Calculations on a near-interface Si dangling bond with three O back-bonds at SiO<sub>2</sub>/Si-strained Si<sub>0.75</sub>Ge<sub>0.25</sub>(110) (4.3 Å into the amorphous SiO2 from interface 2, total charge 0, reaction: Si• + H2S → Si-SH + H) with RPBE + transition-state theory with a kT/h prefactor (remark: one path at one site in one model; the bonds that change differ from those named; an end point may not be fully relaxed; may include a change elsewhere in the stack; only one step of a longer route, starting from an intermediate; not checked against measurements) yield a log10 k_−1 (k_−1 in s⁻¹, reverse step, ZPE-corrected) at 125 °C of 9.4 and a log10 k_−1 (k_−1 in s⁻¹, reverse step, ZPE-corrected) at 400 °C of 11.1.

Calculations on oxygen vacancy near the interface of (0001)-oriented GaN with Al<sub>2</sub>SiO<sub>5</sub> (3.0 Å into the amorphous Al2SiO5 from interface 1, the Ga face, (0001), of GaN against Al2SiO5, total charge +1, reaction: H in the O vacancy → the vacancy + H on a nearby anion) with HISS + transition-state theory with a kT/h prefactor (remark: one path at one site in one model; the products have a lower arrangement; not checked against measurements) yield a log10 k_−1 (k_−1 in s⁻¹, reverse step, ZPE-corrected) at 125 °C of 2.4 and a log10 k_−1 (k_−1 in s⁻¹, reverse step, ZPE-corrected) at 400 °C of 6.9.

Calculations on an As dangling-bond defect (two Ga back bonds) in the near-interface region of the Al<sub>2</sub>O<sub>3</sub>/GaAs(001) stack with As-terminated GaAs (0.7 Å into the GaAs from interface 1, the upper As-terminated (001) face of GaAs against Al2O3, total charge +1, reaction: As-H + H in a bond of the channel → bare As + H2) with r2SCAN + transition-state theory with a kT/h prefactor (remark: one path at one site in one model; the bonds that change differ from those named; only one step of a longer route, starting from an intermediate; a lower spin state wasn't relaxed; not checked against measurements) yield a log10 k_−1 (k_−1 in s⁻¹, reverse step, ZPE-corrected) at 125 °C of -0.2 and a log10 k_−1 (k_−1 in s⁻¹, reverse step, ZPE-corrected) at 400 °C of 5.4.

Calculations on a Ge dangling bond (backed by three O) near the interface of GeO2 on Ge(001) (3.7 Å into the amorphous GeO2 from interface 2, total charge 0, reaction: Ge-H + HCl → Ge-Cl + H2) with HSE06 + transition-state theory with a kT/h prefactor (remark: one path at one site in one model; not checked against measurements) yield a log10 k_−1 (k_−1 in s⁻¹, reverse step, ZPE-corrected) at 125 °C of -12.6 and a log10 k_−1 (k_−1 in s⁻¹, reverse step, ZPE-corrected) at 400 °C of -2.0.

With RPBE + transition-state theory with a kT/h prefactor, we obtain for an interfacial Ge dangling bond (Si₂Ge back-bonds) at SiO<sub>2</sub> on unstrained Si<sub>0.25</sub>Ge<sub>0.75</sub>(001) (0.9 Å into the Si0.25Ge0.75 from interface 1, total charge 0, reaction: Ge-H + H′2 → Ge-H′ + HH′) (remark: one path at one site in one model; the products have a lower arrangement; the same calculation in HSE06 missed its lab check) a log10 k_−1 (k_−1 in s⁻¹, reverse step, ZPE-corrected) at 125 °C of -12.5 and a log10 k_−1 (k_−1 in s⁻¹, reverse step, ZPE-corrected) at 400 °C of -1.9.

Calculations on V_O near the a-SiO<sub>2</sub>/1L-MoS<sub>2</sub> interface (4.5 Å into the amorphous SiO2 from interface 1, total charge 0, reaction: Si-Si + H2O → Si-OH + H-Si) with r2SCAN+rVV10 + transition-state theory with a kT/h prefactor (remark: one path at one site in one model; may include a change elsewhere in the stack; the products have a lower arrangement; not checked against measurements) yield a log10 k_−1 (k_−1 in s⁻¹, reverse step, ZPE-corrected) at 125 °C of -20.6 and a log10 k_−1 (k_−1 in s⁻¹, reverse step, ZPE-corrected) at 400 °C of -6.7.

Calculations on a near-interface Si dangling bond with three O back-bonds at SiO<sub>2</sub>/Si-strained Si<sub>0.5</sub>Ge<sub>0.5</sub>(001) (3.6 Å into the amorphous SiO2 from interface 2, total charge 0, reaction: Si-H + HCl → Si-Cl + H2) with HSE06 + transition-state theory with a kT/h prefactor (remark: one path at one site in one model; the products have a lower arrangement; not checked against measurements) yield a log10 k_−1 (k_−1 in s⁻¹, reverse step, ZPE-corrected) at 125 °C of -13.0 and a log10 k_−1 (k_−1 in s⁻¹, reverse step, ZPE-corrected) at 400 °C of -2.2.

Calculations on O-vacancy defect near the interface of an amorphous HfO<sub>2</sub> film on amorphous SiO<sub>2</sub> (model #2) (1.0 Å into the amorphous HfO2 from interface 1, total charge +2, reaction: H in the O vacancy + H on a nearby anion → the vacancy + H2) with HISS + transition-state theory with a kT/h prefactor (remark: one path at one site in one model; not checked against measurements) yield a log10 k_−1 (k_−1 in s⁻¹, reverse step, ZPE-corrected) at 125 °C of 10.8 and a log10 k_−1 (k_−1 in s⁻¹, reverse step, ZPE-corrected) at 400 °C of 11.9.

Calculations on a silicon dangling bond with two O back-bonds and one Si back-bond near the SiO<sub>2</sub>/Si(110) interface (1.4 Å into the amorphous SiO2 from interface 1, total charge 0, reaction: Si-H + HCl → Si-Cl + H2) with r2SCAN+rVV10 + transition-state theory with a kT/h prefactor (remark: one path at one site in one model; the products have a lower arrangement; not checked against measurements) yield a log10 k_−1 (k_−1 in s⁻¹, reverse step, ZPE-corrected) at 125 °C of -7.4 and a log10 k_−1 (k_−1 in s⁻¹, reverse step, ZPE-corrected) at 400 °C of 1.1.

With HSE06 + transition-state theory with a kT/h prefactor, we obtain for a Ga dangling bond (backed by three As) near the interface of Al2O3 on In0.5Ga0.5As(110) (1.2 Å into the In0.5Ga0.5As from interface 1, the upper (110) face of In0.5Ga0.5As against Al2O3, total charge 0, reaction: Ga-H + H2O → Ga-OH + H2) (remark: one path at one site in one model; the products have a lower arrangement; not checked against measurements) a log10 k_−1 (k_−1 in s⁻¹, reverse step, ZPE-corrected) at 125 °C of 2.2 and a log10 k_−1 (k_−1 in s⁻¹, reverse step, ZPE-corrected) at 400 °C of 6.8.

With HSE06 + transition-state theory with a kT/h prefactor, we obtain for an O vacancy near the interface of SiO2 on the polar faces of GaN (6.1 Å into the amorphous SiO2 from interface 1, the Ga face, (0001), of GaN against SiO2, total charge 0, reaction: Si-Si + a free H atom → Si• + H-Si, or a bridge of H) (remark: one path at one site in one model; not checked against measurements) a log10 k_−1 (k_−1 in s⁻¹, reverse step, ZPE-corrected) at 125 °C of -10.1 and a log10 k_−1 (k_−1 in s⁻¹, reverse step, ZPE-corrected) at 400 °C of -0.5.

Calculations on oxygen vacancy (V_O) close to the interface between amorphous ZrO<sub>2</sub> and amorphous Al<sub>2</sub>O<sub>3</sub> (0.6 Å into the amorphous ZrO2 from interface 1, total charge +2, reaction: H in the O vacancy + H on a nearby anion → the vacancy + H2) with HSE06 + transition-state theory with a kT/h prefactor (remark: one path at one site in one model; the vacancy has moved by the end; the products have a lower arrangement; not checked against measurements) yield a log10 k_−1 (k_−1 in s⁻¹, reverse step, ZPE-corrected) at 125 °C of -0.5 and a log10 k_−1 (k_−1 in s⁻¹, reverse step, ZPE-corrected) at 400 °C of 5.2.

With r2SCAN + transition-state theory with a kT/h prefactor, we obtain for nitrogen vacancy near the interface of (0001)-oriented GaN with HfO<sub>2</sub> (6.2 Å into the GaN from interface 2, the N face, (000-1), of GaN against HfO2, total charge +2, reaction: H in the N vacancy → the vacancy + H on a nearby anion) (remark: one path at one site in one model; an end point may not be fully relaxed; a higher saddle may be missing; the products have a lower arrangement; not checked against measurements) a log10 k_−1 (k_−1 in s⁻¹, reverse step, ZPE-corrected) at 125 °C of 5.0 and a log10 k_−1 (k_−1 in s⁻¹, reverse step, ZPE-corrected) at 400 °C of 8.5.

Calculations on a Si DB backed by three Si atoms near the Si(001)/HfSiO<sub>4</sub> interface (0.6 Å into the Si from interface 1, the upper (001) face of Si against HfSiO4, total charge +1, reaction: Si-H → bare Si + H in a nearby bond) with r2SCAN + transition-state theory with a kT/h prefactor (remark: one path at one site in one model; the same calculation in HSE06 missed its lab check) yield a log10 k_−1 (k_−1 in s⁻¹, reverse step, ZPE-corrected) at 125 °C of 2.6 and a log10 k_−1 (k_−1 in s⁻¹, reverse step, ZPE-corrected) at 400 °C of 7.0.